Simulation summary

Within GGA-PBEsol, the band of the torsion of OH bonded to Hf (mixed with the skeletal bend at Hf bonded to Cl and four O; the lower in wavenumber of 2 such; one mode per cell) at the reacting site before the step O-HfCl(OH)2* + H2O → O-Hf(OH)3* + HCl (earlier: HfCl4 binds at O-H and loses Cl as HCl, then H2O replaces the grafted group's Cl with OH, releasing HCl (twice)) on Q³ α-cristobalite SiO2(101) surface (4.9 SiOH nm⁻²) (1.6 nm² per periodic cell) (remark: such values missed their lab check in r2SCAN+rVV10; less sure, as it couples to atoms that were held) is found to have a band position (harmonic approximation) of 317 cm^-1.